Calculated properties

HSE06 gives V_O with 2 added H near the m-HfO2(001)/a-SiO2 interface (located in the monoclinic-phase HfO2, 5.9 Å off interface #1) (remark: one site in one model; its depth differs with its charge) a total spin magnetisation in charge state -4 of 0.00 μB.
HSE06 gives an O interstitial defect near the Al2SiO5–GaN(0001) interface (1.3 Å into the GaN from interface 2, the N face, (000-1), of GaN against Al2SiO5, bonded to 4 Ga at charge +2, bonded to 3 Ga at charge -2) (remark: one site in one model) a total spin magnetisation in charge state -1 of 1 μB, a nearest-neighbour distance of the O atom (O–Ga), q = -1 of 1.853 Å, an intrinsic atomic orbital (IAO) partial charge of O in charge state -1 of -0.76 e and a highest Hirshfeld atomic spin density, on N, q = -1 of 0.63 μB.
HSE06 predicts that Ge_3≡Ge• with added OH near the interface of HfO2 on Ge(001) (0.6 Å deep in Ge, interface 2, bottom Ge(001)/HfO2 interface) (remark: one site in one model; the passivant also bonds to other atoms; its depth differs with its charge) has a total spin magnetisation in charge state 0 of 0.00 μB.
HSE06 predicts that a regular Hf atom (as a self-trapping site) near the interface of La-doped HfO2/SiO2 on Si(001) (0.7 Å into the amorphous HfO2 from interface 2, the first interface of SiO2 with HfO2, at a site bonded to 5 O) (remark: one site in one model) has a total spin magnetisation in charge state 0 of 0.00 μB.